When Th3ScSi6 (space group P6/mmm, hexagonal) is calculated with DFT (r2SCAN), the total magnetic moment per atom is 0.00 Bohr magnetons per atom.
When hexagonal lanthanum hydroxide is calculated with DFT (PBEsol), the total magnetic moment per atom is 0.00 Bohr magnetons per atom.
When LaMo2B6 (space group Immm, orthorhombic) is calculated with DFT (r2SCAN), the total magnetic moment per atom is 0.00 Bohr magnetons per atom.
When ScZrN (space group R3m, rhombohedral) is calculated with DFT (r2SCAN), the total magnetic moment per atom is 0.00 Bohr magnetons per atom.
We ran DFT (r2SCAN) on CaSnAs (space group P4/nmm) and found that its total magnetic moment per atom is 0.00 Bohr magnetons per atom.
When Li2C2O4 (space group P21/c) is calculated with HSE06+D3, the total magnetic moment per atom is 0.00 Bohr magnetons per atom.
When Ba2PbSbO6 (space group Fm-3m, cubic) is calculated with DFT (r2SCAN), the total magnetic moment per atom is 0.00 Bohr magnetons per atom.
We ran DFT (r2SCAN) on L10 iron palladium (space group P4/mmm, tetragonal) and found that its total magnetic moment per atom is 1.75 Bohr magnetons per atom. Measurements on FePd (disordered fcc, Fm-3m) find a saturation moment per atom of 1.5 μB (298 K, atomically disordered).
When Ba2SeS (space group R-3m, rhombohedral) is calculated with hybrid DFT (HSE06), the total magnetic moment per atom is 0.00 Bohr magnetons per atom.
When NaLiHg2 (space group Cmcm, orthorhombic) is calculated with DFT (r2SCAN), the total magnetic moment per atom is 0.00 Bohr magnetons per atom.
When gamma-germanium selenide (space group P63mc, hexagonal) is calculated with rev-vdW-DF2, the total magnetic moment per atom is 0.00 Bohr magnetons per atom.
When CrAsS (space group Pmn21) is calculated with r²SCAN+rVV10, the total magnetic moment per atom is 1.00 Bohr magnetons per atom.